Within r2SCAN+rVV10, La3SbTe2 (P-3m1, no. 164) is found to have a states at the Fermi level of 0.52 per eV per atom.
Within DFT-r2SCAN, Pu2C3-type thorium sesquicarbide is found to have a states at the Fermi level of 0.37 per eV per atom.
Within r2SCAN+rVV10, EuSc2Te4 (P2/m, no. 10) is found to have a states at the Fermi level of 0.17 per eV per atom.
Ta4FeRu3 (I4/mmm, no. 139) was studied in DFT-r2SCAN, where its states at the Fermi level equals 0.66 per eV per atom.
TaPd4In (C2/m, no. 12) was studied in DFT-r2SCAN, where its states at the Fermi level equals 0.54 per eV per atom.
Sr2NiRhSn4 (Amm2, no. 38) was studied in DFT-r2SCAN, where its states at the Fermi level equals 0.40 per eV per atom.
Within DFT-r2SCAN, AgZn3Al (Cm, no. 8) is found to have a states at the Fermi level of 0.25 per eV per atom.
Within DFT-r2SCAN, Mg3Rh2Ag2 (Cmmm, no. 65) is found to have a states at the Fermi level of 0.30 per eV per atom.
Within DFT-r2SCAN, Y2Mo2Ge2C (C2/m) is found to have a states at the Fermi level of 0.25 per eV per atom.
La3Co2Ni4 (C2/m) was studied in DFT-r2SCAN, where its states at the Fermi level equals 0.49 per eV per atom.
Within DFT-r2SCAN, MnNi3Ga (C2/c) is found to have a states at the Fermi level of 0.53 per eV per atom.
TiMn2B4 (Immm, no. 71) was studied in DFT-r2SCAN, where its states at the Fermi level equals 0.26 per eV per atom.
ScCu2Au8 (C2/m, no. 12) was studied in DFT-r2SCAN, where its states at the Fermi level equals 0.28 per eV per atom.
Within DFT-r2SCAN, Sc3Ru2Si4 (C2/m) is found to have a states at the Fermi level of 0.48 per eV per atom.
Y5Co2Al2 (Pbam) was studied in DFT-r2SCAN, where its states at the Fermi level equals 0.54 per eV per atom.
Within DFT-r2SCAN, KLiSn (I4/mmm, no. 139) is found to have a states at the Fermi level of 0.22 per eV per atom.
La8GeTe4S3 (R-3m) was studied in r2SCAN+rVV10, where its states at the Fermi level equals 0.47 per eV per atom.
Within DFT-r2SCAN, Ir2InB2 (I4/mmm, no. 139) is found to have a states at the Fermi level of 0.34 per eV per atom.
Within DFT-r2SCAN, cubic scandium trihydride is found to have a states at the Fermi level of 0.19 per eV per atom.
Mn12Zn4CN3 (P4/mmm, no. 123) was studied in DFT-r2SCAN, where its states at the Fermi level equals 0.41 per eV per atom.
Gd2OsB6 (Pbam, no. 55) was studied in DFT-r2SCAN, where its states at the Fermi level equals 0.054 per eV per atom.
LaAu8Zn4 (I4/mmm, no. 139) was studied in DFT-r2SCAN, where its states at the Fermi level equals 0.32 per eV per atom.
Within DFT-r2SCAN, VFeNiRh (Pmmm, no. 47) is found to have a states at the Fermi level of 0.43 per eV per atom.
Pr2BiO2 (I4/mmm, no. 139) was studied in DFT-r2SCAN, where its states at the Fermi level equals 0.14 per eV per atom.
InTaSe2 (P-6m2, no. 187) was studied in DFT-r2SCAN, where its states at the Fermi level equals 0.39 per eV per atom.
V3WMo3 (P21/m) was studied in DFT-r2SCAN, where its states at the Fermi level equals 0.57 per eV per atom.
BaCaF5 (Pmmm, no. 47) was studied in DFT-r2SCAN, where its states at the Fermi level equals 0.57 per eV per atom.
Within DFT-r2SCAN, Ba2MgSn3 (Cm, no. 8) is found to have a states at the Fermi level of 0.099 per eV per atom.
Within r2SCAN+rVV10, Ti2AsTe6 (C2/m) is found to have a states at the Fermi level of 0.35 per eV per atom.
Ir2Pt (I4/mmm, no. 139) was studied in DFT-r2SCAN, where its states at the Fermi level equals 1.16 per eV per atom.
Within DFT-r2SCAN, Ca2Pd4Ga3Si (P-4m2, no. 115) is found to have a states at the Fermi level of 0.51 per eV per atom.
Within DFT-r2SCAN, Hf3ZrRh4 (R-3m, no. 166) is found to have a states at the Fermi level of 0.79 per eV per atom.